First-principles data

We ran r2SCAN+rVV10//rev-vdW-DF2 on CCCCHO* → CCCCO* + H* on Ru(10-11) (remark: not checked against measurements) and found that its reaction energy (each species adsorbed separately) is 0.11 eV.
We ran rev-vdW-DF2 on the reaction MoH2Cp2* + O* → MoH2(Cp)* + cyclo[CH(O)CHCHCHCH]* on Mo(321) (remark: this method puts whole depositions too far uphill) and found that its reaction energy (each species adsorbed separately) is 0.18 eV.
When the reaction [C2H5S]* + Hf(NMe2)4 → NMe2* + [C2H5S]Hf(NMe2)3 (Hf(NMe2)4 = tetrakis(dimethylamido)hafnium) at a full inhibitor layer of ethanethiol (bound by EtSH + OH* → C2H5S* + H2O; 3.3 per nm²) on a-HfO2 with an OH site density of 6.7 sites/nm² (1.19 nm² cell) is calculated with rev-vdW-DF2//r2SCAN+rVV10 (remark: not checked against measurements; one patch of a glass that a learned potential made), the reaction energy (from the separated reactants to the separated products) is 0.17 eV.
We ran rev-vdW-DF2//r2SCAN+rVV10 on the reaction O-H* + SiMe3(NHSiMe3) → O-SiMe3* + SiMe3(NH2) (SiMe3(NHSiMe3) = hexamethyldisilazane) on methyl-terminated amorphous SiO2 with residual OH (2.8 Si-CH3 and 1.4 OH per nm²), a model of SiOCH (1.45 nm² cell) (remark: not checked against measurements; one patch of a glass that a learned potential made; the slab may have a lower form) and found that its reaction energy (from the separated reactants to the adsorbed products) is -1.17 eV, its reaction energy (from the separated reactants to the separated products) is -0.80 eV and its desorption energy of the gaseous product is 0.37 eV.
We ran optB88-vdW//r2SCAN+rVV10 on the reaction MoCl5 → MoCl4* + Cl* at a full inhibitor layer of trimethoxy(phenyl)silane (bound by SiPh(OMe)3 → SiC9H13O3* + ½ H2; 1.3 per nm²), less one molecule per cell, on clean W(110) (1.48 nm² cell) (remark: not checked against measurements; other bonds change too) and found that its reaction energy (from the separated reactants to the adsorbed products) is -6.12 eV.
When the reaction O-H* + MoCl5 → O-MoCl4* + HCl at a full inhibitor layer of butylphosphonic acid (bound by BuPO3H2 + OH* → PC4H10O3* + H2O; 5.4 per nm²), less one molecule per cell, on a-Al2O3 with an OH site density of 7.2 sites/nm² (1.11 nm² cell) is calculated with rev-vdW-DF2//r2SCAN+rVV10 (remark: not checked against measurements; one patch of a glass that a learned potential made; the reference layer relaxed to a lower form; the slab has a lower form), the reaction energy (from the separated reactants to the separated products) is 0.12 eV.
When dissociation of adsorbed Ti(CH3)Cl3 into Ti(CH2)Cl3* and H* on Si-terminated C54 TiSi2(111) is calculated with RPBE//rev-vdW-DF2 (remark: this method puts whole depositions too far uphill), the reaction energy (each species adsorbed separately) is 0.35 eV.
When the dissociation of adsorbed CH3CHCH3 into adsorbed CH3CCH3 and H on the N/Ti-terminated TiN(100) surface is calculated with RPBE//rev-vdW-DF2 (remark: not checked against measurements), the reaction energy (each species adsorbed separately) is 1.70 eV.
We ran HSE06-D3(BJ)//r2SCAN+rVV10 on the reaction NH2* + BuSH → SBu* + NH3 (BuSH = butanethiol) on amorphous Si3N4 surface with 4.3 NH2 nm⁻² and 4.3 NH nm⁻² (1.16 nm² cell) (remark: not checked against measurements; its edge-sharing tetrahedra may be unusually reactive; one patch of a glass that a learned potential made; the slab has a lower form) and found that its reaction energy (from the separated reactants to the adsorbed products) is -0.90 eV, its reaction energy (from the separated reactants to the separated products) is -0.34 eV, its reaction energy (from the separated reactants to the separated products, with the surface annealed) is -0.46 eV and its desorption energy of the gaseous product is 0.56 eV.
We ran RPBE//rev-vdW-DF2 on the reaction Ir(CO)2* → Ir(CO)* + CO* on Ir(211) (remark: this method puts whole depositions too far uphill) and found that its reaction energy (each species adsorbed separately) is -0.48 eV.
We ran r2SCAN+rVV10//rev-vdW-DF2 on the reaction RhO(cod)* → Rh(cod)* + O* on Rh(111) (cod: 1,5-cyclooctadiene) (remark: this method puts whole depositions too far uphill; the slab's lower magnetic state isn't used) and found that its reaction energy (each species adsorbed separately) is -0.12 eV.
We ran optB88-vdW//rev-vdW-DF2 on the reaction SiF3CH3* → CH3* + SiF3* on Si-terminated tetragonal MoSi2(112) (remark: not checked against measurements) and found that its reaction energy (each species adsorbed separately) is -0.83 eV.
When the reaction GeH2* → Ge* + H2(g) (elimination from an adsorbed fragment; the group's H leaves with one of its own H atoms) bridging the two atoms of one dimer (Si and Si) on otherwise H-covered Si(001)-2×1 (2.36 nm² cell) is calculated with RPBE//r2SCAN+rVV10 (remark: not checked against measurements), the reaction energy (to the separated products) is 0.59 eV.
When the TaI5* + SiCl3* → TaI4* + SiCl3I* step on the (10-12) surface of TaSi2 with Si termination is calculated with RPBE//rev-vdW-DF2 (remark: this method puts whole depositions too far uphill), the reaction energy (each species adsorbed separately) is -0.33 eV.
We ran rev-vdW-DF2 on the reaction Al(CH3)2Cl2* → Al(CH3)Cl2* + CH3* on Al/Rh-terminated RhAl(110) (remark: this method puts whole depositions too far uphill) and found that its reaction energy (each species adsorbed separately) is -0.51 eV.
We ran r2SCAN+rVV10//rev-vdW-DF2 on the reaction Cu(P(CH3)3)* → Cu* + P(CH3)3* on Al-terminated θ-CuAl2(001) (remark: this method puts whole depositions too far uphill; the surface itself rearranges) and found that its reaction energy (each species adsorbed separately) is 0.49 eV.
We ran rev-vdW-DF2 on the reaction NH3* + F* → NH2* + HF* on the Ni/Si-terminated NiSi(111) surface (remark: not checked against measurements) and found that its reaction energy (each species adsorbed separately) is 1.65 eV.
When the reaction Al(iPr-amd)(CH3)* → Al(iPr-amd)* + CH3* on Al/Co-terminated CoAl(110) (iPr-amd: N,N'-diisopropylacetamidinate) is calculated with RPBE//rev-vdW-DF2 (remark: this method puts whole depositions too far uphill), the reaction energy (each species adsorbed separately) is -0.72 eV.
We ran ωB97M-V//r2SCAN+rVV10 on the reaction SiMe3(NMe2) → SiMe3* + NMe2* (SiMe3(NMe2) = (dimethylamino)trimethylsilane) on a-Ta2O5 with an OH site density of 4.7 sites/nm² (1.27 nm² cell) (remark: not checked against measurements; one patch of a glass that a learned potential made; the slab has a lower form) and found that its reaction energy (from the separated reactants to the adsorbed products) is -1.39 eV.
We ran r2SCAN+rVV10 on the reaction SiH2* → SiH* + H* (decomposition of an adsorbed fragment; the group's H moves to a surface Ge atom that is bonded to its site) bridging neighbouring atoms of two dimers in one row (Si and Si) on otherwise clean Si0.5Ge0.5(001)-2×1, strained to the lattice of Si (−2.0%) (2.36 nm² cell) (remark: not checked against measurements; one random arrangement of the alloy; the reference surface relaxed to a lower form) and found that its reaction energy is 0.50 eV and its reaction energy (to the product, at the best site found) is -0.11 eV.
When the reaction Co(acac)3* → Co(CH3C(O)CHC(CH2)O)(acac)2* + H* on Co/Si-terminated CoSi(100) (acac: acetylacetonate) is calculated with r2SCAN+rVV10//rev-vdW-DF2 (remark: this method puts whole depositions too far uphill; the slab's lower magnetic state isn't used), the reaction energy (each species adsorbed separately) is -1.03 eV.
We ran r2SCAN+rVV10//rev-vdW-DF2 on CH3C(CH)O* → CH3C(C)O* + H* on Ni(111) (remark: not checked against measurements) and found that its reaction energy (each species adsorbed separately) is 0.14 eV.